- O vacancy with 2 H atoms added near the interface between amorphous SiO2 and monolayer MoS2, 1.8 Å deep in a-SiO2, measured from interface 1: HISS (remark: one site in one model; one charge is only metastable; the passivant doesn't stay bonded at the defect; the same calculation in HSE06 missed its lab check) trap level E_t(+2/0) measured from E_V of the MoS2 monolayer -1.04 eV